{"compound": "Si(100) 2×1 with both atoms of every dimer bearing one H", "system": "etch step (*O)2(*SiH)SiH + H2O2(g) → (*O)2SiH(OH) + *SiH(OH) (H2O2 breaking the Si-Si dimer bond; O inserted in two of its back bonds), lateral cell area of 1.18 nm²", "method": "r2SCAN+rVV10", "ZPE correction to the adsorption energy before reaction [eV]": 0.05, "ZPE(product) − ZPE(separated reactants) [eV]": 0.07}